A Zn atom (neighbours O at 1.96, 1.96 and 2.03 Å; H at 1.62 Å; nearest metal In at 2.80 Å; 1.62 Å from the defect) at an O vacancy holding one H (charge -1; as H on metal; the missing O was bonded to 2 In and 2 Zn; nearest metals In at 1.9 Å, Zn at 2.1 Å, Zn at 2.1 Å, In at 2.2 Å and Zn at 3.5 Å) in amorphous In-Zn oxide (In:Zn = 1:2) was studied in HSE06 on r²SCAN geometries (remark: such values missed their lab check; a learned potential made the glass; it may ionize in a larger cell; metals trap two of the electrons, and in HSE06 such forms are almost never as stable as charge +1; the sign means little, as η is near 1), where its ⁶⁷Zn NQCC (C_Q) equals -18.3 MHz and its quadrupolar asymmetry equals 0.95.
Within ωB97X-D3(BJ), the gas-phase protolysis In(CH3)(OH)2 + H2O → In(OH)3 + CH4 is found to have a length of the new indium–oxygen bond in the first reaction product of 1.97 Å, a BO_Mayer(In–O) of the new bond in product 1 of 1.04, a Hirshfeld atomic charge of indium in product 1 of 0.83 e, a new H–C bond length in the second product of 1.10 Å and a MBO of the newly formed H–C bond in product 2 of 1.00.
A substitutional Se dopant adjacent to a substitutional S dopant in Si (total magnetic moment 1 μB for q = +1 and 0 μB for q = 0) was studied in DD-r²SCAN (remark: depends on the cell's size; such values missed their lab check), where its vertical emission energy for radiative electron capture at charge state +1 equals 0.16 eV, its E_abs for electron photoemission to the conduction band from q = 0 (vertical) equals 0.19 eV, its vertical photoluminescence energy for hole capture at charge 0 equals 0.95 eV and its vertical valence-band-to-defect transition energy, initial charge +1 equals 0.99 eV.
the reaction Cu(hfac)(vtms)* → Cu(CF3C(O)CC(CF3)O)(vtms)* + H* on Al-terminated θ-CuAl2(001) precovered with 1.6 hfac per nm² (1.83 nm² cell, hfac: hexafluoroacetylacetonate, vtms: vinyltrimethylsilane, SiC5H12) was studied in rev-vdW-DF2 (remark: this method missed its lab check on clean surfaces' barriers; the surface itself rearranges; the layer rearranges into a higher form than its reference, and a lower one may exist), where its E_a from the adsorbed reactant equals 2.37 eV and its transition-state energy relative to the gas-phase reactant equals -0.14 eV.
An O atom (bonded to 2 Ga and 1 Zn; 1.95 Å from the defect) at an O vacancy holding two H (charge +2; as one H on metal and a hydroxyl; the missing O was bonded to 2 Ga and 1 Zn; nearest metals Ga at 1.8 Å, Ga at 1.9 Å, Zn at 2.6 Å, Zn at 3.2 Å and Ga at 3.4 Å) in amorphous In-Ga-Zn-O (In:Ga:Zn = 1:3:6) was studied in r²SCAN (remark: not checked against measurements; a learned potential made the glass; without the cell's charged background, about 0.2 eV higher per unit of positive charge; with the core hole its sign may differ), where its initial-state chemical shift of the O 1s binding energy from its mean in the defect-free film equals 0.43 eV and its initial-state O 1s core-level binding energy shift relative to the same atom in the defect-free structure equals 0.61 eV.
Within ωB97X-D3(BJ), the gas-phase ligand exchange Pt(acac)2 + SiCl4 → Pt(acac)Cl + SiCl3OC(CH3)(CHC(CH3)(O)) (acac: acetylacetonate) is found to have a TS entropy at 298 K and 1 bar relative to separated reactants (singlet pathway, step 2 of 2) of -178.2 J/(mol K) and a ZPE correction to the TS enthalpy relative to the isolated reactants (singlet surface, step 2 of 2) of 1.7 kJ mol⁻¹.
Within r²SCAN on r²SCAN+rVV10 geometries, a C atom (in C5H13InNO; bonded to 2 H, C and In) of the adsorbed product of the step O-InMe(dmp)* + H2O → O-In(OH)(dmp)* + CH4 (earlier: InMe2(dmp) binds at O-H and loses Me as CH4; dmp = 3-dimethylaminopropyl) on hydroxylated wurtzite ZnO(0001), with 5.6 bridging OH per nm² (coverage 0.92 per nm²) (remark: the slab has an unscreened polarization field; the product may have lower forms) is found to have an atoms-in-molecules (AIM) charge on C in the ground state of -0.28 e, a Bader charge on core-ionised C, counting the hole's positive charge of -1.15 e and an increase in the adsorbate's Bader electron population with the core hole (an overestimate of the charge transfer) of 0.24.
the reaction Ir(cod)Cp(g) + 67/2 H2O2(g) → Ir(s) + 12 CO2(g) + CO(g) + 42 H2O(g) (cod: 1,5-cyclooctadiene) was studied in CCSD(T) with measured sublimation enthalpies, where its ΔH_r at 298 K equals -110.65 eV.
Within RPBE//r²SCAN+rVV10, the reaction O-Cu(acac)* + N2H4 → O-Cu(NHNH2)* + Hacac (co-reactant's ligand exchange; following O-H* + Cu(acac)2 → O-Cu(acac)* + Hacac; the grafted Cu is bonded to one O of the surface) on SiO2(101) surface (α-cristobalite) bearing 4.9 OH/nm² as single silanols (1.63 nm² surface cell) (remark: r2SCAN+rVV10 missed its lab check on barriers) is found to have a surface reaction barrier from the adsorbed reactant, E_act of 1.20 eV, a TS energy vs. separated reactants of 0.62 eV, a ΔE‡_rev (adsorbed products) of 0.10 eV and a ΔE‡_overall, largest rise from any state to a subsequent one, desorption step included of 1.20 eV.
H-decorated O vacancy near the interface of amorphous La2O3 on amorphous SiO2 (d_int = 1.8 Å (in a-La2O3, from interface #1)) was studied in HSE (remark: one site in one model; this method missed its lab check), where its A_iso(139La) of the atom with the highest spin population, q = 0 equals 131.1 MHz.
Within r²SCAN+rVV10, Na-doped polar orthorhombic HfO2 (Pca2₁) with Na on 6.25% of cation sites and charge-compensating vacancies on 4.69% of O sites (zero stress, single Hf30Na2O61 SQS, lowest-energy unconstrained switching path found, 32 f.u. reversed) (remark: not checked against measurements; the path passes a structure below both polar states) is found to have a polarisation switching barrier of 10.7 meV per formula unit.
An O atom (bonded to 1 Si at 1.64 Å and 1 Hf at 2.02 Å with an angle of 140°; 4.0 Å from the defect's centre; 0.8 Å into the amorphous HfO2 from the interface) at a Si dangling bond (backed by three Si) with N in place of the Si (charge 0; 1.2 Å into the Si from the interface) in a stack of HfO2 on Si(001) was studied in PBEsol ΔSCF on HSE06 geometries (remark: atoms' shifts narrowly missed their lab check; one small model of the interface), where its ΔE_B(O 1s) relative to the same atom in the defect-free system equals -0.42 eV, its O 1s chemical shift due to initial-state effects, relative to the same atom in the defect-free system equals -0.46 eV and its final-state (screening) contribution to the O 1s binding energy shift relative to the same atom in the defect-free structure equals 0.04 eV.
Within r²SCAN, vanadium (V, which isn't a vacancy) on Hf's site in HfO2 in P42/nmc (remark: this charge state isn't settled) is found to have a d_min(V–O), q = -2 of 2.12 Å, a vanadium displacement from the lattice site in the -2 charge state of 0.31 Å, a d_min(V–O), q = -3 of 2.06 Å, a vanadium displacement from the lattice site in the -3 charge state of 0.29 Å, a d_min(V–O), q = -4 of 2.03 Å and a vanadium displacement from the lattice site in the -4 charge state of 0.92 Å.
the vapor-phase ligand metathesis of HfI4 with SiH2Cl2 giving HfHI3 and SiHCl2I was studied in PBE0-D3(BJ)//ωB97X-D3(BJ) (remark: not checked against measurements; the saddle lies below the separated products), where its enthalpic barrier at 298 K from infinitely separated reactants along the singlet reaction path equals 85.9 kJ mol⁻¹.
Within ωB97M-V/SMD//B3LYP-D4, the HF-mediated cleavage, with H3PO4, of the Si–N bond in the SiO_xN_y cluster Si(OSiH3)2(NH2)–NHSiH3 in aqueous solution (1 M pre-complexed etchant, +3 explicit H2O, associative route) (remark: this method missed its lab check; in ωB97M-V/SMD it lies below a neighboring minimum, so is no barrier from that side) is found to have a ΔG_rel(TS6) vs. separated reactants, H transfer, 25 °C of -44.6 kJ mol⁻¹.
Within r²SCAN, Al_Hf point defect close to the interface of amorphous HfO2 on amorphous Al2O3 (layer: amorphous HfO2, distance from interface 2: 1.6 Å, bonded atoms: 7 O) (remark: one site in one model; shallow levels aren't counted; includes a wider rearrangement of the stack) is found to have a stable defect charge from VBM to CBM of amorphous HfO2 of -1 e.
Within r²SCAN, an O atom (bonded to 3 Ga; 3.50 Å from the defect) at an O vacancy (charge +2; the missing O was bonded to 3 Ga; nearest metals Ga at 1.9 Å, Ga at 2.2 Å, Ga at 2.8 Å, Ga at 3.0 Å and Ga at 3.3 Å) in amorphous ternary oxide containing indium and gallium in a mole ratio of 1 to 5 (remark: such values missed their lab check; a learned potential made the glass; includes a lasting rearrangement of the glass) is found to have a C_Q (e²qQ/h) of ¹⁷O of 5.97 MHz and a quadrupolar asymmetry of 0.66.
A vanadium-for-Si substitution adjacent to a C-on-Si antisite defect in 4H-SiC (4H polytype, charge -1, C1 symmetry, atom: the defect's C, with 4 C as neighbours) was studied in r²SCAN (remark: the defect has a further local mode, which wasn't calculated), where its largest wavenumber from the one-atom partial Hessian (rest of the lattice frozen) equals 732 1/cm, its single-atom vibrational frequency along the axis of intermediate stiffness with all other atoms frozen equals 681 1/cm and its ν̃_E (softest axis, all other atoms fixed) equals 669 1/cm.
Within optB86b-vdW, an AbA–CaC–BcB–CbC–BcB-stacked 5-layer MoS2 (stacking listed bottom to top, anions in uppercase) (remark: not checked against measurements; this method probably binds layers somewhat too strongly) is found to have a binding energy per pair of adjacent layers of 25.28 meV/Å^2.
Within harmonic transition-state theory on optB88-vdW//rev-vdW-DF2, the dissociation of adsorbed MoCl4 into adsorbed MoCl3 and Cl on Mo/Si-terminated tetragonal MoSi2(110) (remark: the same calculation in rev-vdW-DF2 missed its lab check on barriers) is found to have a log10 of the forward rate constant in s⁻¹ at 200 °C of 6.6, a log10 of the forward rate constant in s⁻¹ at 300 °C of 7.8, a log10 of the forward rate constant in s⁻¹ at 400 °C of 8.6, a base-10 logarithm of the per-site reverse rate constant in s⁻¹ at 300 °C and unit coverages of 9.6 and a log10 of the probability of reaction per surface impingement from the gas at 300 °C of 0.0.
A surface Pt atom (bonded to 9 Pt, and to N of the adsorbate; 0.1 Å above the adsorbate-free surface's top heavy atom; one of 3 alike) beside the adsorbed product of the step NH2* → NH* + H* (earlier: NH2 is adsorbed alone) on adsorbate-free Pt (111) facet (surface coverage 0.94 nm⁻²) was studied in r²SCAN on r²SCAN+rVV10 geometries (remark: the program warned about the relaxation's electronic state; the product may have lower forms), where its atoms-in-molecules (AIM) charge on Pt in the ground state equals 0.17 e and its Bader charge on core-ionised Pt, counting the hole's positive charge equals 0.18 e.
Within HSE, an Ir-for-Ga substitution in GaN (gallium nitride) (charge +1, spin 1/2, about Cs symmetry, nucleus: Ga with 4 N at 1.93 to 1.94 Å, 3.26 Å from the atom with the most spin, mean of 2 alike) is found to have a nuclear quadrupole coupling constant (NQCC) of gallium-69 of 9.16 MHz, a η_EFG of 0.51, a ∫(ρ↑ − ρ↓) dV over the atom's Voronoi cell of 0.013 electrons, an integrated s spin density inside the atomic PAW sphere of 0.002 electrons, a site-projected net spin of p character (PAW sphere) of 0.003 electrons and a d-projected spin magnetization within the atom's PAW sphere of 0.006 electrons.
Hf-N cleavage by aqueous HF2⁻ etchant on surface-oxidized Hf nitride (surface cluster model HfF3-NHHf(OH)3) (3 additional explicit H₂O, etchant at 1 mol L⁻¹, path starting with binding of the new group at the metal center) was studied in PBE0-D3(BJ)/SMD//B3LYP-D4 (remark: this method missed its lab check; the change with temperature is unreliable; the metal has fewer neighbors than in many solids, so may react far more easily than its film; the metal may hold too few waters; ωB97M-V's barriers on metals are below measured ones; forms with a further bridge, which can be much lower, were left out), where its log10 of the Eyring rate constant per bond (s⁻¹) at 80 °C and 1 M etchant equals 2.4.
The band of the antisymmetric N-H stretch of hydrogen-bonded NH2 bonded to Hf and Si (one mode per cell) at the reacting site before the step N-H* + N-HfCl3* → (N)2HfCl2* + HCl (earlier: HfCl4 binds at N-H and loses Cl as HCl) on β-Si3N4(0001) surface terminated with 6.0 NH2 and 6.0 NH per nm² (cell area 1.5 nm²) was studied in GGA-PBEsol, where its mean bond length ⟨r⟩ of the stretching bonds equals 1.034 Å.
Within CCSD(T)//ωB97X-D3(BJ), the vapor-phase ligand metathesis of MoOF4 with SiH2I2 giving MoOF3I and SiH2FI (remark: not checked against measurements; part of the path wasn't followed, so the barrier may be higher; its basis overbinds saddles with such heavy atoms, so the barrier is probably too low) is found to have a singlet TS enthalpy at 298 K with respect to the isolated reactants of 35.9 kJ mol⁻¹.
An F atom (in C4F5; bonded to C; F-C 1.31 Å; one of 2 alike) of reacted hexafluorobutadiene (split into C4F5 (on Mg and O) and F (on Mg)) on bare MgO(100) (coverage 0.71 per nm²) was studied in PBEsol ΔSCF on r²SCAN+rVV10 geometries (remark: its lab check passed, but had no case like this; other products may be lower), where its BE(F 1s) relative to E_vac of the surface prior to adsorption (single-line experimental calibration) equals 693.12 eV.
the dissociation of adsorbed SiH4 into adsorbed SiH3 and H on PF3-precovered Co/Si-terminated CoSi(100) (4.3 PF3/nm²) (surface cell area 1.17 nm²) was studied in harmonic transition-state theory on r²SCAN+rVV10//rev-vdW-DF2 (remark: the same calculation in rev-vdW-DF2 missed its lab check on clean surfaces' barriers; the slab's lower magnetic state isn't used), where its log10 of the forward rate constant in s⁻¹ at 200 °C equals 12.1, its log10 of the forward rate constant in s⁻¹ at 300 °C equals 12.2, its log10 of the forward rate constant in s⁻¹ at 400 °C equals 12.3, its base-10 logarithm of the per-site reverse rate constant in s⁻¹ at 300 °C and unit coverages equals 10.0 and its log10 of the unblocked reaction probability per gas-surface encounter at 300 °C (no blocking by the layer) equals 0.0.
N migration by the interstitial mechanism in HfB2 in P6/mmm (in the slowest direction, along [001]) was studied in r²SCAN+rVV10 + harmonic transition-state theory on rescaled r²SCAN geometries and vibrations (remark: not checked against measurements; a lower path may have been missed), where its common logarithm of the diffusion constant in m² s⁻¹ at 100 °C equals -25.8, its common logarithm of the diffusion constant in m² s⁻¹ at 400 °C equals -17.2, its common logarithm of the diffusion constant in m² s⁻¹ at 800 °C equals -13.2, its Arrhenius activation energy E_a of diffusion at 400 °C equals 1.44 eV and its common logarithm of the diffusion frequency factor D₀ in m²/s at 400 °C equals -6.5.
Within PBE0-D3(BJ)//ωB97X-D3(BJ), the gas-phase dissociation TiCl3(dmae) → TiCl3 + dmae (dmae: 2-dimethylaminoethoxo) (remark: not checked against measurements) is found to have a BDE(0 K) of 4.18 eV.
the reaction Ti(cyclo[CCHCHCHCH])(CH3)2(Cp)* → Ti(CH3)2(Cp)* + cyclo[CCHCHCHCH]* on Si/Ti-terminated Ti5Si3(0001) was studied in optB88-vdW//rev-vdW-DF2 (remark: this method puts whole depositions too far uphill; the program warned about an electronic state; an adsorbate's ring lies on the surface, and has nearly left its metal), where its Δ_rE for separately adsorbed species equals -1.62 eV.
O-vacancy defect near the interface between SiO2 and Si(111) (layer: amorphous SiO2, distance from interface 1: 2.4 Å, bonded atoms: 2 Si) was studied in TASK (remark: one site in one model; one charge is only metastable; its rebonding leaves an atom further out short of a bond; the same calculation in HSE06 missed its lab check), where its E_t − E_v (+2/0), Si equals -0.96 eV.
Germanium atoms randomly occupying rhodium lattice sites in cubic Rh in Fm-3m (2.9 defects per 100 lattice sites) was studied in GGA-PBEsol, where its g(E_F), electronic density of states per atom at the Fermi level equals 1.2 states/(eV atom).